Calculated properties

Compound  Case  Method  Remark  log10 of the probability of reaction per impinging gas molecule at 300 °C, provided the layer does not block it
elementary step HCOOH* → HCO* + OH* on Mo(321) at an F precoverage of 10.8 nm⁻²  slab cell with a surface area of 1.11 nm²  harmonic transition-state theory on rev-vdW-DF2  this method missed its lab check on clean surfaces' barriers; any barrier to entering the layer is left out  -3.1
Rh(acac)3* ⟶ Rh(acac)2* + acac* over Rh(111) at a precoverage of 3.8 CO nm⁻²  1.57 nm² cell, acac: acetylacetonate  harmonic transition-state theory on r2SCAN+rVV10//rev-vdW-DF2  the same calculation in rev-vdW-DF2 missed its lab check on clean surfaces' barriers; the energy of spin polarization is rev-vdW-DF2's; any barrier to entering the layer is left out; DFT didn't follow the whole path; the slab's lower magnetic state isn't used; may be too fast, as any rise to the separated fragments isn't counted  0.0
CH₃CH₂OH* → CH₃CHOH* + H* on Ru(0001) at a MeCp precoverage of 1.9 nm⁻²  slab cell with a surface area of 1.59 nm²  harmonic transition-state theory on r2SCAN+rVV10//rev-vdW-DF2  the same calculation in rev-vdW-DF2 missed its lab check on clean surfaces' barriers; any barrier to entering the layer is left out  -3.1
elementary step Ir(CH₂CHCH₂)(CO)₃* → Ir(CH₂CCH₂)(CO)₃* + H* on O-covered Ir(211) with 7.7 preadsorbed O atoms per nm²  slab cell with a surface area of 1.82 nm²  harmonic transition-state theory on r2SCAN+rVV10//rev-vdW-DF2  the same calculation in rev-vdW-DF2 missed its lab check on clean surfaces' barriers; the barrier may be too high, as the path starts above the reactants' lowest state; may be too fast, as any rise to the separated fragments isn't counted  0.0